Cd2HgZn2Se5 (cadmium mercury zinc selenide) (R3m) was studied in DFT-r2SCAN, where its harmonic mean of the directional hole effective masses equals 0.217 m_e. Within DFT-PBEsol, intermetallic Sc4Ru3Rh (Fmmm) is found to have an average volume per atom of 16 Å³ per atom. Neutral N at an interstitial site in intermetallic Ru5Rh (P-6m2) (calculated in a cell of 54 atoms) was studied in DFT-r2SCAN, where its maximum host-atom displacement equals 0.153 Å. Within DFT-PBEsol, neutral H at an interstitial site in C2 Ge6 Si5 Sn3 (P1) (calculated in a cell of 32 atoms) is found to have a computed occupied-unoccupied gap of 0.000 eV. Within HSE06+D3(BJ), Ga8 Se7 Te1 (P1) is found to have a computed widest band gap in the vicinity of the Fermi level of 1.684 eV and a computed occupied-unoccupied gap of 1.684 eV. Y2Ir3GaSi4 (yttrium iridium gallium silicide) (P-4m2) was studied in DFT-r2SCAN, where its density of states N(E) averaged over approximately EF ± 0.4 eV equals 0.441 states/eV per atom. Within DFT-HSE06, the (100) surface of Pb3SeTe2 (Pmmn) (8.9 Å film) is found to have a computed band gap Eg of 1.4 eV. Within DFT (LDA), a (110)-oriented surface of intermetallic TiAu2Al (P4/mmm) (8.6 Å thick) (remark: doubtful) is found to have a density of states N(E) averaged over approximately EF ± 0.2 eV of 0.802 states/eV per atom and a spin polarization around the Fermi energy of 11.20 %. A neutral Zn vacancy in VPd2Zn (P4/mmm) (32-atom cell, from the pure elements) was studied in PET-OMAD-S (machine-learned potential), where its formation energy equals 1.5 eV. intermetallic RhAu2Zn3 (P4/mmm) was studied in HSE03, where its average volume per atom equals 15 Å³ per atom. Within rMS-RPBEl, a neutral Ca-on-Ba antisite defect in intermetallic BaSrCa2Pt (P4/mmm) (30-atom cell, chemical potentials of the pure elements) (remark: doubtful: it includes the strain energy of another functional's geometry) is found to have a formation energy of -0.1 eV. Within DFT-HSE06, a (100)-oriented surface of intermetallic Zr6PtPd (I4/mmm) (4.7 Å thick) is found to have a computed band gap Eg of 0.0 eV. As-site Si (site 1 of 2) in As2 La1 O8 Sr1 (I-4) (1 out of 4) was studied in PET-MAD-S 1.6 (machine-learned potential), where its substitutional energy equals -2.0 eV. Ta2Nb2C3 (tantalum niobium carbide) (R-3m) was studied in HISS, where its computed band gap Eg equals 0.0 eV. Within BEEF-vdW, Ca-site Sr (next to 6 Au and 2 Pd) in intermetallic Ca6PdAu5 (C2/m) (1 out of 18) (remark: doubtful: it includes the strain energy of another functional's geometry) is found to have a substitutional energy of 0.1 eV. Within DFT-PBEsol, Ba3 Ca1 Co2 N2 Na2 (Fmmm) is found to have a K0 of 48 GPa. A two-dimensional crystal of Mo5 S3 Se7 (Cm) (1-layer) was studied in MS0, where its computed minimum direct energy gap equals 1.579 eV. Within DFT-HSE06, intermetallic NiRhAl4 (P4/mmm) is found to have a computed band gap Eg of 0.0 eV. Y3Ag3Al7Ge (yttrium silver aluminum germanide) (Cm) (near configuration) was studied in PET-MAD-S 1.6 (machine-learned potential), where its binding energy Eb of the defect pair (negative for attraction) equals 0.141 eV. CaRhSb2 (calcium rhodium antimonide) (P4/nmm) was studied in PET-OMat-S (machine-learned potential), where its ΔEf equals -0.7 eV/atom. Pd-site Pt (site 4 of 4) in Sc2Pd9Te (scandium palladium telluride) (P4/mmm) (11.1% Pt substitution) was studied in SOGGA11, where its density of states N(E) averaged over approximately EF ± 0.4 eV equals 0.666 states/eV per atom. Within r2SCAN+rVV10, intermetallic MgHf2Ni2 (P4/mbm) is found to have a ΔEf of -0.4 eV/atom. Within HISS, the (110) surface of Fr2TlAlF6 (Fm-3m) (6.4 Å film) (remark: doubtful: it includes the strain energy of another functional's geometry) is found to have a surface energy per unit area of 0.2 J m⁻². Within rMGGAC, a thin (010)-oriented layer of TlF (thallium fluoride) (~9 Å thick, outermost Tl replaced by In) is found to have an E_vac − E_CBM of 3.1 eV.